Simulation summary

Compound	Symmetry	Functional	Result
CrFePt6	P4/mmm	r²SCAN	density of states at the Fermi level with spin-orbit coupling 1.07 per eV per atom; atomisation energy per atom including spin-orbit effects 5.17 eV/atom
Pt6Zn5Al	Immm	r²SCAN	density of states at the Fermi level with spin-orbit coupling 0.18 per eV per atom; atomisation energy per atom including spin-orbit effects 4.17 eV/atom
MgIrCuAl	F-43m	r²SCAN	density of states at the Fermi level with spin-orbit coupling 0.32 per eV per atom; atomisation energy per atom including spin-orbit effects 4.37 eV/atom
La3IrIn3Si2	P-62m	r²SCAN	density of states at the Fermi level with spin-orbit coupling 0.27 per eV per atom
RbNp<sub>2</sub>F<sub>8</sub>	C2/m	r²SCAN	density of states at the Fermi level with spin-orbit coupling 0.80 per eV per atom
Cs2AgHg2Br8	C2/m	r2SCAN+rVV10	density of states at the Fermi level with spin-orbit coupling 0.17 per eV per atom
CaAgAu<sub>2</sub>Zn<sub>2</sub>	P-3m1	r²SCAN	density of states at the Fermi level with spin-orbit coupling 0.33 per eV per atom
LaSc<sub>2</sub>NiRh<sub>2</sub>Sn<sub>3</sub>	Amm2	r²SCAN	density of states at the Fermi level with spin-orbit coupling 0.45 per eV per atom
Zr2Ti3Bi2	C2/m	r²SCAN	density of states at the Fermi level with spin-orbit coupling 0.44 per eV per atom
Ta<sub>6</sub>IrSb	Pm-3	r²SCAN	density of states at the Fermi level with spin-orbit coupling 0.33 per eV per atom
BaMgTl	P4/nmm	r²SCAN	density of states at the Fermi level with spin-orbit coupling 0.58 per eV per atom
PuSe2	P4/nmm	r²SCAN	density of states at the Fermi level with spin-orbit coupling 0.44 per eV per atom